- In2AlGaO6 (Cm): DFT-PBEsol effective mass of electrons 0.22 m₀
- BeCo (Pm-3m), (110) surface, 14.5 Å film: LDA (VWN) total magnetic moment per atom 0.22 μB per atom